DFT results

- Bi₂YGd [R-3m, no. 166]: r2SCAN net magnetization 1.75 μB/atom
- AlGaIn₂N₄ [Cm, no. 8]: PET-MAD-S 1.6 (machine-learned potential) average volume per atom 13.2 Å³/atom